crystal & symmetry & system & method & mean density of states in a window of roughly ±0.4 eV centred on E$_F$ [states/eV per atom] \\
\hline
InMgPd$_8$Pt$_2$Ge$_2$ & I4/mmm, tetragonal & biaxial ε$_∥$ = +2.4%, (001) plane & BLYP & 0.523 \\